First-principles data

formula & space group & system & method & result \\
\hline
Ca2Zr3O8 & P-1 & - & LAK & net magnetic moment 0.00 μB/atom \\
trigonal Cd$_{2}$Co(BF$_{4}$)$_{2}$F$_{6}$ & No. 147 & (0001)-oriented surface & r²SCAN+rVV10 & semilocal ionisation energy 10.53 eV; semilocal electron affinity 9.59 eV \\